compound & space group & system & method & result \\
\hline
rammelsbergite (NiAs2) & Pnnm & - & PET-OMat-S (machine-learned potential) & formation energy from the elements -0.3 eV per atom \\
Hg₃SSe₂ & No. 156 & - & WC & cell volume per atom 27 Å^3/atom \\
Zr₂SiAsTe₂ & No. 115 & biaxially strained by +2.25% in the (001) plane, cell otherwise fixed & r²SCAN+D3(BJ) & nearest-neighbor distance averaged over all atoms 2.836 angstrom; shortest Zr–neighbor distance in the first coordination shell 2.805 angstrom; longest Zr bond length in the first coordination shell 3.007 angstrom \\
Ag₂Bi₂SeTe₃ & No. 12 & - & HSE06 & cell volume per atom 29 Å^3/atom \\